{"compound": "Cu₆Hf₂ZrAs₆", "space_group": "No. 162", "method": "DFT-PBEsol", "V/N [Å³ per atom]": 16.6}
{"compound": "YIr2Zn3", "space_group": "P6/mmm", "method": "r2SCAN+rVV10", "V/N [Å³ per atom]": 16.5}
{"compound": "CoNi₄Cu₃", "space_group": "No. 10", "system": "-1% biaxial strain in the (001) plane", "method": "DFT-HSE06", "remark": "doubtful", "V/N [Å³ per atom]": 11.6}
{"compound": "Cu₅Hg₂Al", "space_group": "No. 139", "method": "DFT-r2SCAN", "V/N [Å³ per atom]": 14.1}
{"compound": "Zn₅HgSe₃Te₃", "space_group": "No. 156", "system": "at 0.5 GPa", "method": "DFT-r2SCAN", "V/N [Å³ per atom]": 26.5}
{"compound": "TaCu₂", "space_group": "No. 71", "method": "DFT-r2SCAN", "V/N [Å³ per atom]": 13.7}
{"compound": "ε-Fe2N-type ditungsten carbide", "method": "rSCAN", "V/N [Å³ per atom]": 12.5}
{"compound": "Au2ZnGa3", "space_group": "Pn-3m", "method": "rSCAN", "V/N [Å³ per atom]": 18.6}